Computed values

MACE-MPA-0 (machine-learned potential) run on NiCu5Al2 in R-3m, -1% biaxial strain in the (11-20) plane finished: strain energy Es = 2.241 meV per atom, ⟨σ∥⟩ (tension positive) = -2.998 GPa
r2SCAN run on KScZr2O6 in Pmm2, at 12 GPa (remark: doubtful) finished: hole conductivity effective mass (directional harmonic mean) = 2.327 m_0
LDA run on NbTaLi2O6 in R-3, (0001)-plane biaxial strain: +3.6% finished: volume per atom = 10.7 A^3/atom
PBE run on Tm2Mn4NiB4 in C2/m finished: a-axis length = 10.01 Å, unit-cell parameter b = 5.001 Å, lattice parameter c = 6.785 Å, lattice angle β of the conventional cell = 127.0 °
GW (G0W0@PBE) run on BiRb3 in Fm-3m, at 2 GPa finished: calculated direct band gap = 1.423 eV
PBE+D3(BJ) run on NiAs-type MoN finished: DOS within ~0.2 eV of EF = 0.464 states/eV per atom, mean Fermi speed = 6.987 10⁵ m/s
PBE run on InGa2AlO6 in Cm (remark: doubtful) finished: hole conductivity effective mass (directional harmonic mean) = 4.497 m_0
PBEsol run on Cu2Ni2Co in R-3m, (0001) in-plane biaxial strain of -1.5%, no out-of-plane cell relaxation finished: DOS within ~0.2 eV of EF = 0.934 states/eV per atom, spin polarization around the Fermi energy = -63.38 %, maximum site-projected spin moment = 1.621 Bohr magnetons, strain energy Es = 8.161 meV per atom, ⟨σ∥⟩ (tension positive) = -8.298 GPa
r2SCAN+rVV10 run on CoCl2 in P-3m1 (remark: doubtful) finished: effective mass of electrons = 5.36 m_0
PBE run on ordered Hf0.5Zr0.5Se2 in R-3m finished: Fermi-level density of states = 0.316 states/eV per atom
rVV10 run on MoSnZr2Te8 in P2/m (remark: not the ground state) finished: net magnetic moment μ = 0.07 μB per atom
PBE run on TiNbN2 in P4/mmm finished: DOS within ~0.2 eV of EF = 0.478 states/eV per atom, mean Fermi speed = 7.667 10⁵ m/s
PBE0 run on VCu3SeS3 in R3m, (0001)-plane biaxial strain: +0.75% finished: calculated direct band gap = 3.149 eV
PBE run on TiO2 in P3_221, using the SnO2 cell parameters finished: effective mass of electrons = 1.54 m_0; vs measured: unstrained TiO2 (anatase, I41/amd): electron mass = 1 m_e (smallest effective mass, slightly oxygen-deficient)
revTPSS run on BaHfNi4Al6 in P6/mmm finished: DOS within ~0.4 eV of EF = 0.584 states/eV per atom
PBE run on InScY2N4 in I-4m2, (001) in-plane biaxial strain of +4.5%, no out-of-plane cell relaxation finished: hole conductivity effective mass (directional harmonic mean) = 0.363 m_0, strain energy Es = 54.85 meV per atom, ⟨σ∥⟩ (tension positive) = 12.61 GPa